elementary step MoOI* + * → MoI* + O* on Mo5Si3(110) with Si termination by harmonic transition-state theory on optB88-vdW//rev-vdW-DF2 (remark: the same calculation in rev-vdW-DF2 missed its lab check on barriers) -> log10 of the forward rate constant in s⁻¹ at 200 °C 7.4, log10 of the forward rate constant in s⁻¹ at 300 °C 8.3, log10 of the forward rate constant in s⁻¹ at 400 °C 9.0, log10 of the reverse rate coefficient in s⁻¹ per surface site at 300 °C, for unit coverages of the reacting species 7.9
reduced-density amorphous InGaZnO4 (ρ = 5.53 g cm⁻³), In atom (neighbours O at 2.04, 2.13, 2.13, 2.17 and 2.17 Å; nearest metal Zn at 3.01 Å; 4.26 Å from the defect) at an O vacancy with one H 2.6 Å away (charge 0; as H on metal; the missing O was bonded to 1 Ga and 3 Zn; the metals nearest to the vacant site are Ga at 2.0 Å, Zn at 2.3 Å, Zn at 2.6 Å, Zn at 2.8 Å and Zn at 3.3 Å) by HSE06 on r2SCAN geometries (remark: a learned potential made the glass; the structure isn't a minimum in HSE06; it may ionize in a larger cell; this form is never the stable one in HSE06) -> s-like net spin within the atom's PAW radius 0.010 electrons, p-orbital spin population in the atom's PAW sphere 0.002 electrons, d contribution to the atomic spin moment inside the PAW sphere 0.000 electrons
zinc-blende GaP (F-43m), Cd on Ga's site next to a vacancy of P, charge +1, spin 1/2, about Cs symmetry, nucleus: Ga with 4 P at 2.36 to 2.39 Å, 3.7 Å from the atom with the most spin, mean of 2 alike by PBEsol on HSE06 geometries (remark: this charge is never the stable one; the isotropic part lacks core polarization) -> gallium-69 contact hyperfine constant 23.5 MHz, dipolar hyperfine coupling T(⁶⁹Ga) (A∥ = A_iso + 2T) 1.58 MHz
SiBrI3 on the Si-terminated C49-TiSi2(021) surface (a < c < b) by detailed balance with unit sticking on optB88-vdW//rev-vdW-DF2 (remark: the same calculation in rev-vdW-DF2 missed its lab check on binding energies; some starts fell apart, so it may be short-lived) -> log10(k_d/s⁻¹) for desorption at 200 °C 10.3, log10(k_d/s⁻¹) for desorption at 300 °C 11.4, log10(k_d/s⁻¹) for desorption at 400 °C 12.2